BEEF-vdW run on TiWS2Se2 (P-6m2, #187) finished: formation enthalpy = -0.85 eV atom⁻¹
hybrid DFT (HSE06) run on Ag2MgSiSe4 (I-42m, #121) finished: formation enthalpy = -0.63 eV atom⁻¹
DFT (r2SCAN) run on Ba-Ag compound Ba2Ag (I4/mmm, #139) finished: D(E) averaged from about 0.2 eV below to about 0.2 eV above EF = 0.936 states/eV per atom, Fermi velocity averaged over the Fermi surface = 3.940 10⁵ m/s
SOGGA run on Ti-Cu-Zn compound TiCuZn (P4mm, #99), lattice parameters set to TiRhZn values finished: magnetization M = 0.10 μ_B/atom
r2SCAN+rVV10 run on PtVS3Te (P3m1, #156) finished: D(E) averaged from about 0.2 eV below to about 0.2 eV above EF = 0.337 states/eV per atom, spin polarisation near the Fermi level = 77.87 %, maximum atom-resolved spin moment = 1.455 μ_B
TPSSh run on Mn2OSe (I-42d) (remark: not the ground state) finished: calculated energy gap = 0.55 eV
DFT (PBEsol) run on KIrSe2 (potassium iridium selenide) (R3m, #160) finished: mean atomic volume = 22.6 Å^3/atom
mTASK run on Al3InP2Sb2 (R3m, #160) finished: calculated minimum direct energy gap = 1.644 eV